{"formula": "NiAs-type CrTe", "sg": "#194", "case": "(11-20) surface, 10.1 Å thick layer", "xc": "r2SCAN meta-GGA", "density of states within about 0.4 eV of the Fermi energy [states/eV per atom]": 0.466, "DOS spin polarization near E_F [%]": 58.59, "largest atomic spin magnetic moment [μB]": 3.686}
{"formula": "bcc W", "xc": "SCAN", "density of states within about 0.4 eV of the Fermi energy [states/eV per atom]": 0.435}
{"formula": "delta-AuSn", "sg": "#194", "xc": "r2SCAN meta-GGA", "density of states within about 0.4 eV of the Fermi energy [states/eV per atom]": 0.293}
{"formula": "Hf5Zr2NbN8", "sg": "#6", "case": "O_N (site 4 of 8), 12.5% O-doped", "xc": "r2SCAN meta-GGA", "density of states within about 0.4 eV of the Fermi energy [states/eV per atom]": 0.284}
{"formula": "Pt3Ga7", "sg": "#229", "case": "Si_Ga (4-fold site), 1-in-28 replacement", "xc": "DFT (PBEsol)", "density of states within about 0.4 eV of the Fermi energy [states/eV per atom]": 0.228}
{"formula": "beta-brass (CuZn)", "sg": "#221", "case": "Li_Zn, 25% Li-doped", "xc": "r2SCAN meta-GGA", "density of states within about 0.4 eV of the Fermi energy [states/eV per atom]": 0.256}
{"formula": "Li5Bi", "sg": "R32", "xc": "DFT (PBE)", "density of states within about 0.4 eV of the Fermi energy [states/eV per atom]": 0.395}
{"formula": "TaWO4", "sg": "Cmmm", "case": "neutral W-on-Ta antisite, 24-atom cell", "xc": "DFT (PBEsol)", "density of states within about 0.4 eV of the Fermi energy [states/eV per atom]": 0.361}
{"formula": "Fe2CoNi2", "sg": "#8", "case": "Mn_Fe (next to 2 Co, 4 Fe and 6 Ni), 25% Mn-doped", "xc": "DFT (PBE)", "remark": "doubtful: the average over energy may be far from the value at the Fermi level itself, and can even change the other way", "density of states within about 0.4 eV of the Fermi energy [states/eV per atom]": 1.141}
{"formula": "Hf2TiCo3Ge2Si", "sg": "Pm", "xc": "RPBE", "density of states within about 0.4 eV of the Fermi energy [states/eV per atom]": 0.668, "DOS spin polarization near E_F [%]": 3.19}
{"formula": "rock-salt ScP", "sg": "Fm-3m", "case": "Zr substituting for Sc, 12.5% Zr", "xc": "DFT (PBEsol)", "density of states within about 0.4 eV of the Fermi energy [states/eV per atom]": 0.180}
{"formula": "Ti5RuAl10", "sg": "#99", "case": "Hf_Ti (site 3 of 5), 10% Hf-doped", "xc": "DFT (PBEsol)", "density of states within about 0.4 eV of the Fermi energy [states/eV per atom]": 0.526}